r2SCAN+SOC run on Ca₂Pt₃InGa₄ (space group P4̄m2), neutral platinum on the gallium site (PtGa) (site 1 of 3), supercell of 30 atoms finished: density of states within about 0.4 eV of the Fermi energy = 0.428 states/eV per atom
SCAN+rVV10 run on Ti₂WRu₆Al₃ (space group P3̄m1), silver on the titanium site (AgTi), 1 of 6 replaced finished: density of states within about 0.4 eV of the Fermi energy = 0.270 states/eV per atom